[rev-vdW-DF2] a-SiO2 terminated by OH at an areal density of 4.1 nm⁻², band of the symmetric C-H stretch of CH3 bonded to O (2 modes per cell) at the reacting site after the step O-H* + Si(nPr)(OMe)3 → O-Si(nPr)(OMe)2* + MeOH, 1.5 nm² supercell (remark: such values missed their lab check in r2SCAN+rVV10; one small patch, and a learned potential made the glass; the product may have lower forms): intensity-weighted centroid of the harmonic frequencies = 2931 1/cm
[r2SCAN+rVV10//rev-vdW-DF2] Ni(cyclo[C(CHCH3)CHCHCHCH])* → Ni* + cyclo[C(CHCH3)CHCHCHCH]* on Si-terminated NiSi2(111) (remark: this method puts whole depositions too far uphill; a bond is so stretched that an adsorbate may be little more than its pieces): reaction energy with each species adsorbed separately = 0.06 eV
[r2SCAN+rVV10] free-standing (100) slab of tetragonal (P42/nmc) ZrO2 with 8 cation layers, reference cell for hkl: 3.6 × 3.6 × 5.2 Å, O → NH substitutions per face: 3 per 37 Å² (remark: the same calculation in HSE06 missed its lab check; it may have no barrier to the lower form; sensitive to the arrangement of H; only metastable; the k-mesh can miss a band edge): IE from the bulk valence band edge (higher-E_vac face) = 5.70 eV, ionisation energy from the bulk band edge (face with the lower vacuum level) = 5.61 eV
[DFT-r2SCAN] hydrogen interstitial (H_i) in low-density amorphous InGaZnO4, density 4.75 g/cc, charge state +1, OH group bound to Ga (1.81 Å) and Zn (1.98 Å) through O, H···O distance to the next O 2.37 Å (remark: a learned potential made the glass; this method's wavenumbers just missed their lab check): O-H stretching frequency in the harmonic approximation = 3732 1/cm, O-H bond length = 0.966 angstrom, Bader atomic charge of H = 0.62 e